| crystal | symmetry | case | method | result |
|---|---|---|---|---|
| La2IrAu3Ge4 | P4mm | 193Ir Mössbauer spectrum | DFT-r2SCAN | quadrupole splitting (Ir) 0.19 mm/s; field gradient Vzz (Ir) 1.23 ×10²¹ V/m²; field gradient's asymmetry (Ir) 0.00 |
| IrI2Br | C2/m | 193Ir Mössbauer spectrum | r²SCAN+rVV10 | quadrupole splitting (Ir) 0.70 mm/s; field gradient Vzz (Ir) 4.34 ×10²¹ V/m²; field gradient's asymmetry (Ir) 0.57 |
| La3Ir2Ga9 | Immm | 193Ir Mössbauer spectrum | DFT-r2SCAN | quadrupole splitting (Ir) -1.49 mm/s; field gradient Vzz (Ir) -9.46 ×10²¹ V/m²; field gradient's asymmetry (Ir) 0.38 |
| TaFeRuIr | Pmmm | 193Ir Mössbauer spectrum | DFT-r2SCAN | quadrupole splitting (Ir) 2.71 mm/s; field gradient Vzz (Ir) 17.5 ×10²¹ V/m²; field gradient's asymmetry (Ir) 0.19 |
| LaIr2Ga5 | Immm | 193Ir Mössbauer spectrum | DFT-r2SCAN | quadrupole splitting (Ir) -1.15 mm/s; field gradient Vzz (Ir) -7.43 ×10²¹ V/m²; field gradient's asymmetry (Ir) 0.09 |
| SrIr3B2 | P6/mmm | 193Ir Mössbauer spectrum | DFT-r2SCAN | quadrupole splitting (Ir) 1.30 mm/s; field gradient Vzz (Ir) 8.26 ×10²¹ V/m²; field gradient's asymmetry (Ir) 0.34 |
| TiIr3B4 | P63/m | 193Ir Mössbauer spectrum | DFT-r2SCAN | quadrupole splitting (Ir) 1.96 mm/s; field gradient Vzz (Ir) 11.1 ×10²¹ V/m²; field gradient's asymmetry (Ir) 0.97 |
| Y5Ir2Ag | I4/mcm | 193Ir Mössbauer spectrum | DFT-r2SCAN | quadrupole splitting (Ir) -2.12 mm/s; field gradient Vzz (Ir) -13.2 ×10²¹ V/m²; field gradient's asymmetry (Ir) 0.51 |
| Mg3IrZn2 | P2/m | 193Ir Mössbauer spectrum | DFT-r2SCAN | quadrupole splitting (Ir) -1.53 mm/s; field gradient Vzz (Ir) -9.23 ×10²¹ V/m²; field gradient's asymmetry (Ir) 0.67 |
| AgAuSnSe4 | Imma | 197Au Mössbauer spectrum | r²SCAN+rVV10 | quadrupole splitting (Au) 0.70 mm/s; field gradient Vzz (Au) 6.47 ×10²¹ V/m²; field gradient's asymmetry (Au) 0.36 |
| Y3Ag2Au | P4/mmm | 197Au Mössbauer spectrum | DFT-r2SCAN | quadrupole splitting (Au) -0.46 mm/s; field gradient Vzz (Au) -4.34 ×10²¹ V/m²; field gradient's asymmetry (Au) 0.00 |
| Ti4FeIr | P4/mmm | 193Ir Mössbauer spectrum | DFT-r2SCAN | quadrupole splitting (Ir) -0.97 mm/s; field gradient Vzz (Ir) -6.30 ×10²¹ V/m²; field gradient's asymmetry (Ir) 0.00 |
| Y2NiAuAl4 | Amm2 | 197Au Mössbauer spectrum | DFT-r2SCAN | quadrupole splitting (Au) 1.67 mm/s; field gradient Vzz (Au) 15.7 ×10²¹ V/m²; field gradient's asymmetry (Au) 0.12 |
| AuSn2Te | R-3m | 197Au Mössbauer spectrum | r²SCAN+rVV10 | quadrupole splitting (Au) 0.21 mm/s; field gradient Vzz (Au) 1.99 ×10²¹ V/m²; field gradient's asymmetry (Au) 0.00 |
| La4AuGa3 | Pmm2 | 197Au Mössbauer spectrum | DFT-r2SCAN | quadrupole splitting (Au) 2.19 mm/s; field gradient Vzz (Au) 19.9 ×10²¹ V/m²; field gradient's asymmetry (Au) 0.46 |
| RhAu2Ga8 | C2/m | 197Au Mössbauer spectrum | DFT-r2SCAN | quadrupole splitting (Au) 0.78 mm/s; field gradient Vzz (Au) 7.34 ×10²¹ V/m²; field gradient's asymmetry (Au) 0.07 |